RuAl(110)/1L PtTe2 contact
functional: r²SCAN+rVV10
unrelaxed W_sep: 1.87 J/m²
interlayer distance: 2.46 Å
WF of the contact: 4.86 eV
ΔE_vac on adding the sheet: -0.162 eV

hexagonal Ti2GaC(0001)/orthorhombic Ba3P4(010) stack
functional: r²SCAN+rVV10
closest atomic contact across the interface: 2.35 Å
interface dipole potential step ΔV: 2.00 eV

δ-NbN(100)/cubic KCl(100) stack
functional: r²SCAN+rVV10
closest atomic contact across the interface: 3.03 Å
interface dipole potential step ΔV: 1.53 eV

tetragonal LaOCl(001)/rhombohedral NaYS2(10-14) stack
functional: r²SCAN+rVV10
ideal work of separation (W_sep): 0.644 J/m²
closest atomic contact across the interface: 2.68 Å
interface dipole potential step ΔV: 0.430 eV

trigonal AlPO4(0001)/trigonal SrGeTeO6(0001) stack
functional: r²SCAN+rVV10
ideal work of separation (W_sep): 2.14 J/m²
closest atomic contact across the interface: 1.90 Å
interface dipole potential step ΔV: 6.74 eV

cubic PbS(100) covered by cubic NaCl(100)
functional: r²SCAN+rVV10 with HSE06 band edges
VBO (NaCl relative to PbS): -3.44 eV
CBO (NaCl relative to PbS): 2.80 eV

P4/nmm LaOF(101) on P63/mmc MoS2(0001)
functional: r²SCAN+rVV10
ideal work of separation (W_sep): 0.363 J/m²
closest atomic contact across the interface: 2.93 Å
interface dipole potential step ΔV: -0.183 eV

trigonal CaMg2N2(0001) covered by hexagonal AlN(0001)B, coincidence cell 2
functional: r²SCAN+rVV10 with HSE06 band edges
VBO (AlN relative to CaMg2N2): -2.22 eV
CBO (AlN relative to CaMg2N2): 0.116 eV

cubic CaO(100)/hexagonal ScAl3C3(10-14) stack, coincidence cell 2
functional: r²SCAN+rVV10
ideal work of separation (W_sep): 1.77 J/m²
closest atomic contact across the interface: 1.80 Å
interface dipole potential step ΔV: -3.11 eV

palmierite-type Ba3Nb2O8 [R-3m]
functional: DFT (r2SCAN)
modulus of rigidity (G): 27 GPa
elastic modulus: 73 GPa

TiAl(101) on top of polar orthorhombic hafnia-type ZrO2(110)
functional: r²SCAN+rVV10
interfacial distance: 1.09 Å

LiTa6C6F2 [Pmma]
functional: DFT (r2SCAN)
net magnetic moment μ: 0.00 μB/atom